Within LAK on r2SCAN geometries, an O atom (neighbours Ga at 1.88 Å (which has 5 O), Zn at 1.97 Å (4 O), Zn at 1.98 Å (3 O), Zn at 1.98 Å (3 O); 2.61 Å from the defect) at an O vacancy (charge 0; the missing O was bonded to 1 Ga and 2 Zn; nearest metals Ga at 1.5 Å, Zn at 1.5 Å, Zn at 2.1 Å, Ga at 3.2 Å and Zn at 3.4 Å) in amorphous Ga-Zn oxide (Ga:Zn = 1:2) (remark: such values missed their lab check; a learned potential made the glass) is found to have a nuclear quadrupole coupling constant C_Q of ¹⁷O of 2.94 MHz and an asymmetry parameter of the nuclear quadrupole interaction of 0.46.

Within r²SCAN, an In atom (bonded to 5 O; 2.54 Å from the defect) at interstitial H (charge -1; as a hydroxyl; nearest metals In at 2.5 Å, In at 2.6 Å, In at 2.8 Å, In at 2.8 Å and In at 3.0 Å) in amorphous In₂O₃ (remark: such values missed their lab check, which had only other elements; a learned potential made the glass; it may ionize in a larger cell; metals trap two of the electrons, and in HSE06 such forms are almost never as stable as charge +1; includes a lasting rearrangement of the glass) is found to have a C_Q (e²qQ/h) of ¹¹⁵In of -231 MHz and an asymmetry parameter of the nuclear quadrupole interaction of 0.68.

Within RPBE on r2SCAN geometries, substitutional Ta on the Zr site in amorphous ZrB₂ (site average) (remark: not checked against measurements; a learned potential made the glass) is found to have a substitutional defect formation energy (bulk Ta and bulk Zr reservoirs) of 0.53 eV.

AlP (F-43m) with 6.25% of the Al atoms replaced by Ge (1.5×10²¹ cm⁻³) (periodic dopants in charge state q = 0, undoped lattice parameters from r2SCAN, w/o SOC) was studied in TASK on r2SCAN geometries (remark: not checked against measurements), where its computed bandgap of the undoped material equals 2.492 eV.

An O atom (bonded to 3 In; 3.49 Å from the defect) at interstitial H (charge -1; as a hydroxyl; nearest metals Ga at 2.4 Å, Ga at 2.5 Å, In at 2.6 Å, In at 2.9 Å and Ga at 3.3 Å) in amorphous oxide with a metal composition of In:Ga:Zn = 3:2:1 was studied in LAK on r2SCAN geometries (remark: such values missed their lab check; a learned potential made the glass; metals trap two of the electrons, and in HSE06 such forms are almost never as stable as charge +1), where its nuclear quadrupole coupling constant C_Q of ¹⁷O equals 5.50 MHz.

Within G0W0@ωB97X-D3(BJ)//ωB97X-D3(BJ), gaseous AlMe(SiMe3) (name: methyl(trimethylsilyl)aluminium) (remark: not checked against measurements) is found to have an ionization energy of occupied level 1, counted from the highest, degenerate levels grouped of 6.8 eV, an ionization energy of occupied level 2, counted from the highest, degenerate levels grouped of 8.7 eV, an ionization energy of occupied level 3, counted from the highest, degenerate levels grouped of 9.2 eV, an ionization energy of occupied level 4, counted from the highest, degenerate levels grouped of 10.8 eV, an ionization energy of occupied level 5, counted from the highest, degenerate levels grouped of 11.8 eV and an ionization energy of occupied level 6, counted from the highest, degenerate levels grouped of 12.4 eV.

Within binary-encounter-Bethe (BEB) theory on G0W0 levels//ωB97X-D3(BJ), gaseous SiH3(NH2) (name: aminosilane) (remark: not checked against measurements) is found to have a kiz (Maxwellian, Te = 2 eV) of 1.5e-16 m³/s, a kiz (Maxwellian, Te = 3 eV) of 1.4e-15 m³/s, a kiz (Maxwellian, Te = 5 eV) of 9.7e-15 m³/s and a kiz (Maxwellian, Te = 10 eV) of 5.2e-14 m³/s.

INT2 of the aqueous Br₂ oxidation of the In-N bond in the InCl₂(H₂O)-NH₂ cluster model of InN (3 further explicit waters, etchant at 1 mol/L, multistep oxidation; at this point: with the bond whole and no new group other than water on the metal after the oxidant has split) was studied in ωB97M-V/SMD//B3LYP-D4, where its Wiberg bond order between the central In and the leaving N equals 0.29, its IAO net charge q(In) of the central atom equals 1.31 e and its leaving N atom charge (IAO) equals -0.69 e.

Within optB88-vdW//rev-vdW-DF2, the surface reaction Mo(C₆H₆)₂(ads) → Mo(C₆H₆)(ads) + C₆H₆(ads) on CO-covered Mo(110) (9.1 CO per nm²) (in-plane cell area 1.75 nm²) (remark: the same calculation in rev-vdW-DF2 missed its lab check on clean surfaces' barriers; the barrier may be too high, as the path starts above the reactants' lowest state; the path may rise further; any barrier to entering the layer is left out; only an estimate, as no saddle converged) is found to have an apparent activation barrier, referenced to the gas-phase reactant of -1.23 eV.

Within HSE06 (partly with r2SCAN force constants) + T-matrix and Boltzmann transport, substitutional Te (Te_Ge) in Ge (neutral defects at 1e20 cm⁻³) (remark: the same calculation in r2SCAN missed its lab check; from a small supercell, whose images affect the defect strongly; the force constants are rough) is found to have a mode-averaged phonon scattering rate at 0.5 THz due solely to defect-induced mass disorder of 0.0062 ns⁻¹, a mode-averaged phonon scattering rate at 1 THz due solely to defect-induced mass disorder of 0.12 ns⁻¹, a mode-averaged phonon scattering rate at 1.5 THz due solely to defect-induced mass disorder of 1.1 ns⁻¹, a mode-averaged phonon scattering rate at 2 THz due solely to defect-induced mass disorder of 12 ns⁻¹, a mode-averaged phonon scattering rate at 3 THz due solely to defect-induced mass disorder of 10 ns⁻¹ and a mode-averaged phonon scattering rate at 4 THz due solely to defect-induced mass disorder of 4.2 ns⁻¹.

An O atom (bonded to 3 In; 2.95 Å from the defect) at an O vacancy (charge 0; the missing O was bonded to 1 In and 2 Ga; nearest metals In at 1.3 Å, Ga at 1.6 Å, In at 3.5 Å, Ga at 3.5 Å and Ga at 3.5 Å) in amorphous In-Ga oxide (In:Ga = 1:1) was studied in LAK on r2SCAN geometries (remark: such values missed their lab check; a learned potential made the glass; includes a lasting rearrangement of the glass), where its nuclear quadrupole coupling constant C_Q of ¹⁷O equals 4.29 MHz.

Within rev-vdW-DF2, subsurface phosphorus occupying an interstitial position in Pt(111) (2.1 phosphorus atoms per nm², in the most stable of the sites lying 2.15 to 4.3 Å under the surface) (remark: a whole plane shifted sideways, so it may depend on the slab's size) is found to have a largest shift in a host atom's position of 1.39 Å and a lattice distortion energy of the host of 2.72 eV.

Within r2SCAN with HSE06 band edges, a Ti substitutional on Al (Ti_Al) in cubic Ga₇AlAs₈ (F4̄3m, no. 216) (ordered phase of the alloy) (remark: this method missed its lab check on levels) is found to have a zero-phonon energy for electron capture at a centre of charge +1 of 0.87 eV, a lattice relaxation energy for electron capture by the +1 charge state of 0.08 eV and an emission linewidth at room temperature for electron capture by the +1 charge state of 0.15 eV.

Within RPBE, Cu (fcc) sigma-7 (321)[1̄11] symmetric tilt grain boundary with W solute (solute coverage of one atom per 0.96 nm²) (remark: only its sign in r2SCAN was checked against measurements) is found to have an effect of solute on work of separation, per solute atom, Rice-Wang (positive = cohesion-enhancing, negative = embrittling), without solute rearrangement to other surface sites of 0.93 eV.

Within HISS, a native O interstitial (Oᵢ) in C-type Y₂O₃ (net spin moment: 0 μB for charge +2, 1 μB for charge +1) (remark: the carrier changes its orbital on the way; one vibration describes it poorly; the host also self-traps holes; from an extrapolated curve; such barriers missed their lab check, and real ones can be far lower) is found to have a Marcus hole-capture barrier, q = +1 of 0.54 eV.

Within r2SCAN+rVV10, the reaction Si-O + H2 → Si-H + H-O of one molecule with one Si-O bond in densified non-crystalline SiO₂ (clean site, no molecule yet, reactive Si–O bond of 1.65 Å, one chosen for a low product, attacked Si bound to 4 O, leaving O bound to 2 Si, angle 124° to the bond) (remark: the glass is a bond-switching model) is found to have a net charge on the attacked Si by Bader partitioning of 3.25 e and a partial charge (Bader) on the leaving O of -1.63 e.